DFT results

At the RPBE-D3(0) on r2SCAN+rVV10 geometries level, the system of one Si atom and an unsupported 1H-WS2 monolayer with one vacant S site in its upper face (site it lands in, approaching from the top) shows a total spin moment M_s of 2 Bohr magnetons.
At the HSE06+D3(BJ) level, O_i near the a-HfO2/1L-WSe2 interface (host a-HfO2, depth from interface 2: 6.8 Å, bonded neighbors: 3 Hf at q = 0, 3 Hf at q = -2) (remark: one site in one model; the defect moves or rebonds away from this site) shows a net magnetic moment (spin only) in charge state 0 of 0.00 Bohr magnetons, a shortest bond length of the O atom, to Hf, charge state 0 of 1.967 Å and a net atomic charge on the O atom from IAO population analysis, charge state 0 of -0.81 e.
According to HSE, an O vacancy near the interface of amorphous Al2O3 on bixbyite In2O3(001) (4.1 Å into the amorphous Al2O3 from interface 2, at a site bonded to 3 Al) (remark: one site in one model) has a net magnetic moment (spin only) in charge state +1 of 1 Bohr magnetons, a shortest Al-Al distance across the vacancy in charge state +1 of 2.98 Å and a largest Hirshfeld-projected spin on any one atom, an Al atom, charge state +1 of 0.29 Bohr magnetons.
At the HSE level, O vacancy with added H near the amorphous Al2O3/amorphous SiO2 interface (0.5 angstroms inside the Al2O3 (amorphous) from interface 2) (remark: one site in one model) shows a net magnetic moment (spin only) in charge state -1 of 0.00 Bohr magnetons, a shortest bond length of the H atom, to Al, charge state -1 of 1.638 Å and a net atomic charge on the H atom from IAO population analysis, charge state -1 of -0.27 e.